Calculated properties

According to ωB97M-V//ωB97X-D3(BJ), the gas-phase dissociation SnMe3(GeH3) → SnMe2(GeH3) + CH3 (remark: not checked against measurements) has a BDE(0 K) of 2.91 eV.

According to B2GP-PLYP-D3(BJ)//ωB97X-D3(BJ), the gas-phase dissociation CoF(CO)3 → Co(CO)3 + F (remark: not checked against measurements; a ground state's spin is unsure; spin-contaminated) has a BDE(0 K) of 4.22 eV.